Calculated properties

formula, case, functional, remark, "calculated bandgap shift upon doping, measured between the host-like band edges [eV]"
F-43m CdTe host with nitrogen incorporated at 1.56% of the tellurium lattice positions (2.3×10²⁰ cm⁻³), "periodic array of neutral dopants, at the undoped r2SCAN+rVV10 lattice, no spin-orbit coupling", DFT-r2SCAN, the same calculation in HSE06 missed its lab check, -0.124
Ge (Fd-3m) with S on 0.781% of the Ge sites (3.4×10²⁰ cm⁻³), "periodic array of neutral dopants, at the undoped r2SCAN lattice, no spin-orbit coupling, conduction band edge taken at L", LAK on r²SCAN geometries, not checked against measurements; its carriers are neither clearly free nor bound, 0.051